Computed values

- clean monoclinic WO3(001), ordered monolayer of the phosphonic acid C11H23O3P (R-PO(OH)2 → RPO3H* + H*, R = undec-10-enyl, H* on a surface anion): BEEF-vdW on rev-vdW-DF2 geometries (remark: not checked against measurements; a small difference, which magnifies errors; at one density or more, protons moved, so the layer isn't quite the equation's product) reaction energy per added molecule (on going from 1.84 to 3.69 per nm², negative if favourable) -1.9 eV
- ZrO2(-111) (monoclinic), fluorinated, 18.0 F per nm², etch step HBr(g) → Br (on 1 Zr) + H (on 1 O), with the surface's Zr-F and Zr-F formed, and O-Zr and Zr-F parted (HBr splitting its H-Br bond, starting over Zr and O), 1.33 nm² cell: r²SCAN+rVV10 (remark: the surface is metastable, as it has a lower form; charges from the smooth valence density) total Bader charge of the atoms that came from the gas (with the products adsorbed) 0.15 e
- initially clean Al(110) with 17.8 Br atoms added per nm², recoil ejection of Br from the surface, kick along the outward normal to the Br atom, which has 1 Br-Al bond to the surface and is outermost, 0.90 nm² cell at 0 K, one trajectory after a recoil of 5.424 eV, the departing fragment being the kicked atoms with any ligands that hung on them, less any that have broken away: r²SCAN molecular dynamics rise of the departing fragment (at 15.4 fs) 0.54 Å, rise of the departing fragment (at 32.02 fs) 1.08 Å, rise of the departing fragment (at 47.72 fs) 1.52 Å, rise of the departing fragment (at 69.84 fs) 2.03 Å, rise of the departing fragment (at 99.27 fs) 2.52 Å, rise of the departing fragment (at 141.59 fs) 3.04 Å
- Ti2N (dititanium nitride) in P4_2/mnm, tetragonal, P(i) diffusion, at rest P takes a site of N and pushes that atom out, in the fastest direction, along [001], under 1 bar each of PH3 and H2, as if the solution stayed dilute and no compound formed: r²SCAN+rVV10 + harmonic transition-state theory on rescaled r²SCAN geometries and vibrations (remark: not checked against measurements; the lowest interstitial has a host atom off its site, which may take a high barrier to reach; in the undisturbed crystal it would dissolve less, bind to vacancies more strongly and perhaps move faster; one saddle of the network is mostly a move of host atoms, with an assumed prefactor; a lower path may have been missed; reaching this path from the most stable site may cost more; beyond the dilute limit, so only a formal value) log10 of the permeability in atoms/(m s) (800 °C) 17.1
- gas-phase dissociation CoCp(CO)(OH2) → Co(CO)(OH2) + Cp: ωB97M-V//ωB97X-D3(BJ) (remark: not checked against measurements; a ground state's spin is unsure) bond dissociation energy at 0 K 3.06 eV
- Si(CH3)3(N(CH3)2) + GeH4 → SiH(CH3)2(N(CH3)2) + GeH3CH3 (gas phase, ligand exchange): ωB97X-D3(BJ) reaction entropy at 298 K and 1 bar 22.2 J/(mol K), zero-point contribution to the reaction enthalpy 3.6 kJ/mol
- amorphous In-Ga-Zn oxide (In:Ga:Zn = 1:1:2), In atom (bonded to 6 O; 2.63 Å from the defect) at interstitial H (charge -1; as a hydroxyl; nearest metals Zn at 2.4 Å, In at 2.6 Å, In at 2.7 Å, Ga at 2.9 Å and Zn at 2.9 Å): LAK on r²SCAN geometries (remark: such values missed their lab check, which had only other elements; a learned potential made the glass; it may ionize in a larger cell; metals trap two of the electrons, and in HSE06 such forms are almost never as stable as charge +1; includes a lasting rearrangement of the glass; the sign means little, as η is near 1) quadrupole coupling C_Q of ¹¹⁵In -253 MHz
- GaP (gallium(III) phosphide), Cu dopant on a Ga site, charge 0, spin 1, about C3v symmetry, nucleus: Cu with 4 P at 2.27 to 2.32 Å, part of the defect and with the most spin: DD-PBE0 on HSE06 geometries (remark: transition-metal guests' couplings missed their lab check; sensitive to the k-mesh; rough, as it's sensitive to the k-mesh; the orbital term is left out, and may be large) axial ⁶³Cu hyperfine coupling b (A∥ = a + 2b) -28.3 MHz